Calculations on the reaction Hf* + F* + SiBr4(g) → HfBr* + SiFBr3(g) at a top Hf atom (originally bonded to already come out onto the surface, 6.3 Å from its site, and has 6 F) on fluorinated monoclinic HfO2(-111), with 18.3 F per nm² (in a rebuilt form of the surface, 1.31 nm² cell) with ωB97M-V//r2SCAN+rVV10 (remark: not checked against measurements; the surface has many rebuilt forms, and lower ones may exist; the surface is metastable, as it has a lower form) yield an energy of reaction for ligand uptake of -0.56 eV.

Calculations on the reaction Al(NH3)* + NH3(g) → Al(NH3)2* at a top Al atom (originally bonded to 3 F and 3 O) on fluorinated α-Al2O3(0001) with 10.2 F/nm² (reconstructed surface, 1.37 nm² cell) with r2SCAN+rVV10 (remark: not checked against measurements; a state may be metastable; the starting site has a lower form; the surface has many rebuilt forms, and lower ones may exist) yield an energy of reaction for ligand uptake of -1.04 eV.

With RPBE//r2SCAN+rVV10, we obtain for the reaction Al(CH3)2* + F* + CH4(g) → Al(CH3)3* + HF(g) at a top Al atom (originally bonded to 5 F) on fivefold-coordinated site on the α-AlF3 (01-12) surface (1.92 nm² surface cell) (remark: not checked against measurements; a state may be metastable; includes a rearrangement of the surface) an energy of reaction for ligand uptake of 2.57 eV.